| Compound | Symmetry | Case | Method | Result |
|---|---|---|---|---|
| InSr3O | Pm-3m, No. 221 | +2% (001) biaxial strain, out-of-plane dimension fixed | SevenNet-l3i5 (machine-learned potential) | E_strain 5.830 meV/atom; avg. in-plane stress (+ = tension) 1.535 GPa |
| GeSi3C3Sn | Cm, No. 8 | +1% (010) biaxial strain, out-of-plane dimension fixed | SevenNet-0 (machine-learned potential) | E_strain 2.766 meV/atom; avg. in-plane stress (+ = tension) 3.170 GPa |
| W4La2SiGe3C2 | I4mm, No. 107 | +0.8% [110] uniaxial strain | PET-MAD-S 1.6 (machine-learned potential) | E_strain 1.119 meV/atom; uniaxial stress (+ tensile, − compressive) 2.700 GPa |
| Ga3AlN3As | Pm | +1.2% biaxial strain in the (001) plane | HSE | E_strain 3.492 meV/atom; avg. in-plane stress (+ = tension) 3.406 GPa |